DFT results

Compound, Case, Method, Remark, Log10 of the zero-point-corrected reverse rate per second (at 125 °C), Log10 of the zero-point-corrected reverse rate per second (at 400 °C)
"silicon dangling-bond defect with one germanium, one oxygen and one silicon neighbor close to the interface of SiO2 on Si0.5Ge0.5(001) strained to the silicon lattice constant", "0.7 Å into the Si0.5Ge0.5 from interface 2, total charge 0, reaction: Si-H + H′2 → Si-H′ + HH′", HISS + transition-state theory with a kT/h prefactor, one path at one site in one model; the products have a lower arrangement; the same calculation in HSE06 missed its lab check, -6.7, 1.6
O vacancy in the vicinity of the a-SiO2/a-HfO2 interface (model no. 2), "5.3 Å into the amorphous SiO2 from interface 1, total charge 0, reaction: Si-Si + a free H atom → Si• + H-Si, or a bridge of H", LC-ωPBE + transition-state theory with a kT/h prefactor, one path at one site in one model; not checked against measurements, -7.8, 0.9